| crystal | space group | system | method | computed Eg [eV] |
|---|---|---|---|---|
| ScNiAl2 | Cmcm | (001) surface, 6.6 Å film | GAM | 0.00 |